Simulation summary

According to r2SCAN+rVV10, a free-standing (110) film of 6 cation layers cut from rutile (P42/mnm) TiO2 (2×1 cell, bare, doped with 1 Hf for Ti per 38 Å² cell, dopants in the second cation layer) (remark: not checked against measurements) has an average bond-vector change from doping in cation layer 1, counting from the doped side of 0.03 Å, an average bond-vector change from doping in cation layer 2, counting from the doped side of 0.07 Å, an average bond-vector change from doping in cation layer 3, counting from the doped side of 0.02 Å, an average bond-vector change from doping in cation layer 4, counting from the doped side of 0.01 Å, an average bond-vector change from doping in cation layer 5, counting from the doped side of 0.00 Å and an average bond-vector change from doping in cation layer 6, counting from the doped side of 0.00 Å.